- InAl2N3 [P3m1], -2% uniaxial strain along [1-100]: PET-MAD-S 1.6+D3(BJ) (machine-learned potential) elastic strain energy 3.814 meV atom⁻¹, uniaxial stress σ (positive in tension) -5.019 GPa
- LaSc2S4Br [P4/mmm], +4.5% shear strain between [001] and [100]: DFT-r2SCAN (remark: doubtful) εs 14.2